First-principles data

| compound | space group | theory | remark | net moment [μB/atom] |
|---|---|---|---|---|
| BiInO2 | P63/mmc | r2SCAN+rVV10 | - | 0.0 |
| Ta₂SiO₇ | P1̄ | r2SCAN+rVV10 | - | 0.0 |
| AgInSn₂As₄ | I4̄ | r2SCAN+rVV10 | - | 0.0 |
| SrTiO | P1̄ | r²SCAN | - | 0.0 |
| SrPbSn | P2/m | r2SCAN+rVV10 | - | 0.0 |
| La₂WO₅ | P4/nmm | r²SCAN | the magnetic order is undecided | 0.0 |
| ReSi₁₈N₃₀H₁₁ | P1 | r²SCAN | - | 0.0 |
| Ba₂SrAl₂N₄ | Pnna | r²SCAN | - | 0.0 |